formula, space group, case, functional, Bader charge of Sb [e], magnetic moment of Sb [μB], relaxation volume [Å³], shortest Sb-Ti distance [Å], shortest Sb-C distance [Å]
CTi, Fm3̄m, C-site Sb, r2SCAN meta-GGA, -0.56, 0, 20.2, 2.43, 3.09